[r²SCAN+rVV10] wurtzite Al0.67Sc0.33N with B on 16.7% of the cation sites, stress-free, one quasi-random Al24Sc16B8N48 cell, lowest unconstrained path found for polarization reversal in 48 formula units (remark: not checked against measurements): ferroelectric switching energy barrier = 57.7 meV per formula unit
[ωB97M-V//ωB97X-D3(BJ)] gas-phase ion-pair formation e⁻ + SiH3(nPr) → SiH2(nPr)⁺ + H⁻ + e⁻ (remark: not checked against measurements): thermochemical threshold at 0 K = 9.98 eV